{"compound": "α-VIr", "space_group": "Cmmm", "system": "(110) face, V-terminated, with Ir beneath", "method": "r²SCAN", "surface energy σ [J m⁻²]": 2.56}
{"compound": "Ga2AlN3", "space_group": "Imm2", "system": "Mg dopant on an Al site", "method": "r²SCAN with HSE06 band edges", "remark": "further charges may be stable", "no. of unpaired e⁻ (charge 0)": 1, "no. of unpaired e⁻ (charge -1)": 0.00}